crystal; system; functional; remark; isotropic hyperfine coupling constant of ¹⁷⁷Hf [MHz]; ¹⁷⁷Hf anisotropic hyperfine parameter b (A∥ = a + 2b) [MHz]
baddeleyite-type hafnium oxide; Y–H defect pair (Y(Hf)–H(i)), charge +1, spin 1/2, about C1 symmetry, nucleus: Hf with 7 O at 2.06 to 2.19 Å, 2.17 Å from the atom with the most spin; DD-PBE0 on HSE06 geometries; the isotropic part lacks core polarization; -16.4; -0.63